Computed values

Ca–Mn pair (neutral atoms, isolated), calcium projectile, manganese target at rest, energies in the laboratory system, classical scattering by the repulsive branch of the lowest state identified | scalar-relativistic r2SCAN (remark: not checked against measurements) | Sn(E = 173 eV) 256 eV Å² | Sn(E = 519 eV) 458 eV Å² | Sn(E = 1730 eV) 819 eV Å² | Sn(E = 5189 eV) 1180 eV Å²
TaF5 on clean Ru(0001), molecular adsorption, coverage 0.99 nm⁻² | r2SCAN+rVV10 | energy cost of deforming the surface to its adsorbed geometry 0.09 eV | adsorbate deformation energy 1.99 eV | interaction energy of adsorbate and substrate frozen in their adsorbed geometries -3.47 eV | dispersion component of the adsorption energy from the nonlocal correlation functional -0.52 eV | change in zero-point vibrational energy on adsorption 0.00 eV | maximum adsorbate vibrational wavenumber (harmonic approximation) 665 cm-1
a-HfO2 slab with 6.7 surface OH per nm², inhibitor layer of trimethylamine (bound by NMe3 → NMe3*), 1.19 nm² supercell | r2SCAN+rVV10 (remark: this method missed its lab check on layers' densities and losses; one patch of a glass that a learned potential made; this layer may not form) | coverage-dependent reaction energy per added molecule (0 to 0.8 molecules per nm²) -1.22 eV
otherwise H-covered Si(001)-2×1, band of the symmetric Si-H stretch of SiH3 bonded to Ge (one mode per cell) at the reacting site after the step SiH3Cl(g) → SiH3* + Cl* (at the two atoms of one dimer (bare Ge and bare Ge)), 2.4 nm² cell | DFT-PBEsol (remark: not checked against measurements; the product may have lower forms) | infrared intensity per cell for polarization perpendicular to the surface 14 km/mol
cyclo[CH(SiI)CHCHCHCH] adsorbed on Si-terminated CoSi2(111) | rev-vdW-DF2 | Bader charge on the adsorbate (net) -0.86 e | ΔΦ upon adsorption (1 adsorbate per 1.12 nm²) -0.45 eV | wavenumber of the stiffest harmonic adsorbate mode 3102 cm-1
aqueous In–O bond breaking by the OH⁻ ion in a silicate of indium modeled as the cluster [In(OH)3-OSi(OH)3]⁻, reactants plus 3 explicit H2O, etchant conc. 1 M, hydrolysis route | ωB97M-V/C-PCM//B3LYP-D4 (remark: this method missed its lab check; continuum solvation is poor at so high a charge; includes the metal's uptake of water; the metal may hold too few waters; forms with a further bridge, which can be much lower, were left out) | G_rel of the reactant complex (RC) at 25 °C, with the infinitely separated reactants set to zero -21.8 kJ/mol | ΔG‡ (In–O cleavage, 25 °C, vs. separated reactants) 13.8 kJ/mol | G_rel of the product complex (25 °C, reference: infinitely separated reactants) 8.4 kJ/mol
pseudomorphic Zn on Mg(0001) | rev-vdW-DF2 (remark: the same calculation in r2SCAN+rVV10 missed its lab check on wetting) | layer 1 addition energy per atom, relative to the equilibrium bulk metal (negative: wets) 0.25 eV | ΔEf (ML 2) per atom vs. unstrained bulk metal 0.12 eV | ΔEf (ML 3) per atom vs. unstrained bulk metal 0.11 eV | energy per unit area to cover the bare substrate with one monolayer taken from the bulk metal 0.46 J m⁻² | binding energy per atom of the first monolayer relative to free atoms (positive = bound) 0.85 eV | energy change per atom on swapping the first monolayer with the substrate's outermost layer -0.25 eV
CH2CHCHC adsorbed on Al/Rh-terminated RhAl(110) | r2SCAN+rVV10//rev-vdW-DF2 (remark: the same calculation in rev-vdW-DF2 missed its lab check) | formation energy with CH4(g) and H2(g) as reference states 5.21 eV
N_O in amorphous In-Ga-Zn-O (In:Ga:Zn = 1:2:1), in place of an O atom that had three Ga nearest neighbors at 1.82, 1.85 and 2.09 Å | HISS (remark: a learned potential made the glass; not checked against measurements, and a related check on crystals missed; a single hole may be bound too weakly; one site in one model; includes a lasting rearrangement of the glass) | (0/+1) CTL below the CBM 0.72 eV | (-1/0) CTL below the CBM 1.15 eV | (0/+1) CTL above the VBM 2.78 eV | (-1/0) CTL above the VBM 2.34 eV
an adlayer of NH3 on Rh(111), 1.01 nm² cell | r2SCAN+rVV10//rev-vdW-DF2 (remark: the slab's lower magnetic state isn't used) | integral adsorption energy per adsorbate at 7.0 nm⁻² (negative if bound) -0.71 eV
a-SiO2 slab with 4.1 surface OH per nm², MoCl5 adsorbed on a full inhibitor layer of benzotriazole (bound by benzotriazole + OH* → C6H4N3* + H2O; 2.1 per nm²), less one molecule per cell,, 1.45 nm² supercell | transition-state theory on rev-vdW-DF2//r2SCAN+rVV10 (remark: not checked against measurements; one patch of a glass that a learned potential made; the reference layer relaxed to a lower form; the slab has a lower form; with estimated vibrations) | Arrhenius Ea for molecular desorption at 400 °C 0.84 eV | log10 of the rate coefficient for molecular desorption in s⁻¹ at 250 °C 9.8 | log10 of the rate coefficient for molecular desorption in s⁻¹ at 400 °C 11.7 | log10 of the rate coefficient for molecular desorption in s⁻¹ at 550 °C 12.8
Y-doped layered hexagonal Al0.75Sc0.25N (8.33% of cation sites, layers held flat), epitaxially strained to the (0001) plane of the wurtzite phase at +2% biaxial strain, single Al32Sc12Y4N48 SQS | DFT-r2SCAN (remark: not checked against measurements) | a lattice parameter 3.353 Å | unit-cell dimension along the c axis 4.485 Å
Ga–Sr pair (neutral atoms, isolated), lowest potential curve found, separated-atom asymptote set to zero | scalar-relativistic ωB97M-V (remark: not checked against measurements) | pair interaction energy at an interatomic distance of 2 Å 4.219 eV | pair interaction energy at an interatomic distance of 2.2 Å 2.098 eV | pair interaction energy at an interatomic distance of 2.4 Å 0.973 eV | pair interaction energy at an interatomic distance of 2.6 Å 0.446 eV
[Cu(C6H6O7)(H2O)3](aq), octahedral, doublet, ligand bound by 1 alcohol OH and 2 carboxyl O, protonated at carboxyl O and coordinated alcohol O; ligand, in any protonation state: citrate | B3LYP-D4/C-PCM with 12 explicit outer waters | average bond distance between Cu and the carboxyl O of the ligand 1.988 Å | mean bond length from Cu to the ligand's alcohol OH 2.379 Å | average Cu–Ow bond distance 2.141 Å | number of H-bonds donated to outer-shell waters 6 | number of solute–outer water hydrogen bonds with the solute as acceptor 9
gaseous Te(iPr)2, name: diisopropyltellurium | CCSD(T)//ωB97X-D3(BJ) (remark: not checked against measurements; the ion is at best metastable) | electron affinity (adiabatic, anion in loosely held pieces) -0.10 eV | anion vertical detachment energy (anion consists of loosely bound fragments) 1.92 eV
WCl5 adsorbed on Mo(110), with half a layer of O in threefold hollows (2×1), coverage 0.89 per nm², reacted: split into WCl4 (on Mo and O) and Cl (on Mo), 1 W-Cl bond opened | rev-vdW-DF2 (remark: not checked against measurements; other products may be lower) | reactive chemisorption energy, gas-phase reference (negative = exothermic) -3.26 eV
amorphous InGaZnO4 surface with OH at an areal density of 6.9 nm⁻², reacted SiH2I2 (split into SiH2 (on O), I (on Zn) and I (on In)), adsorbed at an areal density of 0.86/nm² | r2SCAN on r2SCAN+rVV10 geometries (remark: one small patch, and a learned potential made the glass; the surface is metastable, as it has a lower form; other products may be lower) | vacuum level (VL) shift due to the adsorbate, referenced to the adsorbate-free surface 1.06 eV
a-WO3 surface (4.1 OH nm⁻²) representing the native oxide of tungsten, reaction C3H9OSi* + H2 → C3H10OSi + H* at a full inhibitor layer of (dimethylamino)trimethylsilane (bound by SiMe3(NMe2) + H* → SiC3H9* + C2H7N; 2.7 per nm²), 1.46 nm² surface unit cell, gas-phase pressure of 10 Pa | transition-state theory on ωB97M-V//r2SCAN+rVV10 (remark: r2SCAN+rVV10 missed its lab check on layers' densities and losses; one patch of a glass that a learned potential made; the loss may only thin the layer; with estimated vibrations) | log10 of the net rate per site in s⁻¹ at 150 °C, ignoring competing reactions -26.9 | log10 of the net rate per site in s⁻¹ at 250 °C, ignoring competing reactions -21.4 | log10 of the net rate per site in s⁻¹ at 350 °C, ignoring competing reactions -17.6 | log10 of the net rate per site in s⁻¹ at 450 °C, ignoring competing reactions -14.8
gaseous HfF(NMe2)3, name: tris(dimethylamido)fluorohafnium | ωB97M-V without VV10//ωB97X-D3(BJ) (remark: not checked against measurements) | static isotropic electronic polarizability α_iso 21.7 Å³
ionizing electron–Al(SiCl3)Cl2 collision producing AlCl2 + SiCl3⁺ + 2e in the gas phase | B2GP-PLYP-D3(BJ)//ωB97X-D3(BJ) (remark: not checked against measurements) | thermochemical onset at 0 K 10.82 eV
amorphous 1:3:6 indium-gallium-zinc oxide, Zn atom (bonded to 4 O; to 5 O without the defect; 3.51 Å from the defect) at an O vacancy holding one H (charge -1; as H on metal; the missing O was bonded to 1 Ga and 3 Zn; nearest metals Zn at 1.4 Å, Zn at 1.4 Å, Zn at 1.6 Å, Zn at 3.4 Å and Zn at 3.4 Å) | HSE06 on r2SCAN geometries (remark: such values missed their lab check; a learned potential made the glass; metals trap two of the electrons, and in HSE06 such forms are almost never as stable as charge +1) | ⁶⁷Zn quadrupole coupling C_Q (eQV_zz/h) -27.4 MHz
the gas-phase reaction GaCl2(SH) → GaCl2 + SH | PBE0-D3(BJ) | Ga-S bond distance to the departing ligand in the reactant complex 2.164 Å | summed Wiberg-Mayer bond order to the departing ligand 1.11 | relaxed force constant (1/compliance constant) of the scissile bond 239 N/m | Bader charge of the leaving ligand in the reactant -0.37 e | electronic dissociation energy with fragments kept at their geometries in the reactant 340 kJ/mol
the gas-phase reaction SiH2Cl2 + NH3 → SiH2Cl(NH2) + HCl | transition-state theory on PBE0-D3(BJ) (remark: not checked against measurements; the saddle lies below the separated products; the barrier from the reactants' complex may be much higher) | log10 of the pseudo-first-order rate constant in s⁻¹ at 100 Pa of co-reactant and 200 °C -1.0 | log10 of the pseudo-first-order rate constant in s⁻¹ at 100 Pa of co-reactant and 300 °C -0.4 | log10 of the pseudo-first-order rate constant in s⁻¹ at 100 Pa of co-reactant and 400 °C 0.1
gas-phase reaction [B(OtBu)3]2 → 2 B(OtBu)3 | PBE0-D3(BJ) (remark: not checked against measurements; the dimer is a loose pair) | 298 K dissociation enthalpy 26.8 kJ/mol | reaction entropy at 298 K and 1 bar 192 J/(mol K)